r²SCAN+rVV10 gives the reaction Hf(NMe2)4 → C8H23HfN4* + H* (by C-H scission; Hf(NMe2)4 = tetrakis(dimethylamido)hafnium) at a full inhibitor layer of pyrrole (bound by pyrrole → C4H4N* + ½ H2; 4.7 per nm²), less one molecule per cell, on bare tungsten(110) (supercell area of 1.48 nm²) a d_TS(C–H), reacting atoms of 1.78 Å, a d_TS(H–W), reacting atoms of 1.85 Å and a d_TS(C–W), reacting atoms of 2.80 Å.
r²SCAN+rVV10 predicts that the reaction Hf(NEtMe)4 → C12H31HfN4* + H* (by C-H scission; Hf(NEtMe)4 = tetrakis(ethylmethylamido)hafnium) at a full inhibitor layer of butanethiol (bound by BuSH → C4H9S* + ½ H2; 5.7 per nm²), less one molecule per cell, on bare ruthenium(0001) (supercell area of 1.57 nm²) has a d_TS(C–H), reacting atoms of 1.71 Å, a d_TS(H–Ru), reacting atoms of 1.69 Å and a d_TS(C–Ru), reacting atoms of 2.42 Å.